Computed values

Rh (metallic rhodium) (space group Fm-3m), decohesion at a (111) layer of chromium atoms substituting for rhodium, chromium sheet concentration 4.0/nm², equivalent to 1 in every 4 primitive planar cells, neutral supercell, split at an interlayer distance of 2.19 Å / DFT-r2SCAN (remark: not checked against measurements; r2SCAN probably overstates the clean faces' magnetism) / change in unrelaxed cleavage energy per Cr atom with respect to the pristine crystal 0.08 eV / σ$_{max}$ of the rigid traction–separation curve 34.1 GPa / relative change in peak traction with respect to the pure crystal -1.2 %